Relaxed structures from a DFT study of these cases:
- Cl on Si's site in CoSi2 (Fm-3m)
- Cl on Co's site in CoSi2 (Fm-3m)
- an added Cl atom in CoSi2 (Fm-3m)

They can include metastable forms and reference structures, such as a clean host or a free molecule. Learned potentials proposed many of the starting structures, and made any amorphous part.

A periodic cell (ClCo64Si128), relaxed in r2SCAN:
193
Lattice="0 10.632 10.632 10.632 0 10.632 10.632 10.632 0" pbc="T T T"
Co 7.974 7.974 0.001
Si 6.646 6.646 1.316
Si 9.302 9.302 1.316
Si 1.151 1.151 1.483
Si 4.165 4.165 1.483
Co 2.658 2.658 2.638
Co 2.658 0.061 2.676
Co 0.061 2.658 2.676
Co 5.254 2.658 2.676
Co 2.658 5.254 2.676
Si 6.653 3.994 3.996
Si 3.994 6.653 3.996
Si 6.65 6.65 3.982
Si 9.298 6.65 3.976
Si 6.65 9.298 3.976
Si 9.298 9.298 3.982
Si 11.954 9.295 3.996
Si 9.295 11.954 3.996
Si 4.046 1.27 4.091
Si 1.27 4.046 4.091
Si 4.046 4.046 4.091
Si 11.902 11.902 4.091
Co 2.658 2.658 5.267
Co 5.342 5.342 5.345
Co 7.974 7.974 5.316
Co 10.606 10.606 5.345
Si 9.283 3.995 6.619
Si 9.306 6.641 6.646
Si 11.953 6.665 6.619
Si 3.995 9.283 6.619
Si 6.641 9.306 6.646
Si 6.665 11.953 6.619
Si 6.649 1.331 6.654
Si 3.989 3.989 6.659
Si 6.649 3.985 6.654
Si 1.331 6.649 6.654
Si 3.985 6.649 6.654
Si 6.66 6.66 6.659
Si 9.288 9.288 6.659
Si 11.963 9.299 6.654
Si 14.617 9.299 6.654
Si 9.299 11.963 6.654
Si 11.959 11.959 6.659
Si 14.621 11.959 6.659
Si 9.299 14.617 6.654
Si 11.959 14.621 6.659
Co 7.972 5.317 7.977
Co 5.317 7.972 7.977
Co 10.631 7.976 7.977
Co 15.949 7.976 7.977
Co 7.976 10.631 7.977
Co 13.29 10.64 7.973
Co 18.604 10.631 7.977
Co 10.64 13.29 7.973
Co 15.94 13.29 7.973
Co 7.976 15.949 7.977
Co 13.29 15.94 7.973
Co 10.631 18.604 7.977
Si 11.764 4.184 9.065
Si 4.184 11.764 9.065
Si 9.249 1.339 9.293
Si 6.633 3.986 9.301
Si 9.249 3.977 9.293
Si 3.986 6.633 9.301
Si 6.643 6.643 9.307
Si 9.298 6.65 9.305
Si 11.971 6.698 9.293
Si 14.609 6.698 9.293
Si 1.339 9.249 9.293
Si 3.977 9.249 9.293
Si 6.65 9.298 9.305
Si 9.305 9.305 9.307
Si 11.962 9.315 9.301
Si 14.618 9.315 9.301
Si 17.275 9.305 9.307
Si 6.698 11.971 9.293
Si 9.315 11.962 9.301
Si 11.962 11.962 9.307
Si 14.618 11.962 9.307
Si 17.265 11.962 9.301
Si 6.698 14.609 9.293
Si 9.315 14.618 9.301
Si 11.962 14.618 9.307
Si 14.618 14.618 9.307
Si 9.305 17.275 9.307
Si 11.962 17.265 9.301
Co 5.315 5.315 10.63
Co 10.661 5.287 10.614
Co 7.974 7.974 10.633
Co 13.29 7.974 10.641
Co 10.633 10.633 10.63
Co 15.947 10.633 10.63
Co 5.287 10.661 10.614
Co 7.974 13.29 10.641
Co 13.29 13.29 10.63
Co 18.606 13.29 10.641
Co 10.633 15.947 10.63
Co 13.29 18.606 10.641
Si 9.302 6.646 11.948
Si 6.646 9.302 11.948
Si 9.267 3.981 11.968
Si 6.644 6.644 11.961
Si 11.967 6.681 11.968
Si 14.613 6.681 11.968
Si 3.981 9.267 11.968
Si 9.304 9.304 11.961
Si 11.956 9.315 11.96
Si 14.624 9.315 11.96
Si 17.276 9.304 11.961
Si 6.681 11.967 11.968
Si 9.315 11.956 11.96
Si 11.961 11.961 11.956
Si 14.619 11.961 11.956
Si 17.265 11.956 11.96
Si 19.899 11.967 11.968
Si 6.681 14.613 11.968
Si 9.315 14.624 11.96
Si 11.961 14.619 11.956
Si 14.619 14.619 11.956
Si 17.265 14.624 11.96
Si 9.304 17.276 11.961
Si 11.956 17.265 11.96
Si 14.624 17.265 11.96
Si 11.967 19.899 11.968
Si 11.783 4.165 12.115
Si 4.165 11.783 12.115
Co 7.979 5.313 13.284
Co 5.313 7.979 13.284
Co 10.635 7.969 13.284
Co 15.945 7.969 13.284
Co 7.969 10.635 13.284
Co 13.29 10.63 13.282
Co 18.611 10.635 13.284
Co 10.63 13.29 13.282
Co 15.95 13.29 13.282
Co 7.969 15.945 13.284
Co 13.29 15.95 13.282
Co 10.635 18.611 13.284
Si 9.298 6.65 14.614
Si 11.954 6.653 14.628
Si 6.65 9.298 14.614
Si 9.298 9.298 14.608
Si 11.962 9.304 14.609
Si 14.618 9.304 14.609
Si 6.653 11.954 14.628
Si 9.304 11.962 14.609
Si 11.954 11.954 14.593
Si 14.626 11.954 14.593
Si 17.275 11.962 14.609
Si 9.304 14.618 14.609
Si 11.954 14.626 14.593
Si 14.626 14.626 14.593
Si 17.275 14.618 14.609
Si 19.927 14.626 14.628
Si 11.962 17.275 14.609
Si 14.618 17.275 14.609
Si 17.282 17.282 14.608
Si 14.626 19.927 14.628
Co 7.974 7.974 15.948
Co 13.29 7.964 15.933
Co 10.625 10.625 15.931
Co 15.954 10.625 15.931
Co 7.964 13.29 15.933
Co 13.29 13.29 15.915
Co 18.616 13.29 15.933
Co 10.625 15.954 15.931
Co 15.954 15.954 15.931
Co 13.29 18.616 15.933
Co 21.238 15.974 15.977
Co 15.974 21.238 15.977
Si 11.962 11.962 17.203
Si 14.618 11.962 17.203
Si 11.962 14.618 17.203
Si 14.618 14.618 17.203
Si 9.306 9.306 17.278
Si 11.953 9.283 17.251
Si 9.283 11.953 17.251
Si 17.297 14.627 17.251
Si 14.627 17.297 17.251
Si 17.273 17.273 17.278
Si 19.92 17.291 17.291
Si 17.291 19.92 17.291
Co 13.29 10.622 18.579
Co 10.622 13.29 18.579
Co 15.958 13.29 18.579
Co 13.29 15.958 18.579
Si 11.764 11.764 19.697
Si 14.816 14.816 19.697
Si 17.282 17.282 19.937
Si 19.93 19.93 19.937
Cl 13.29 13.29 20.877
Co 10.661 10.661 21.246
Co 15.919 15.919 21.246
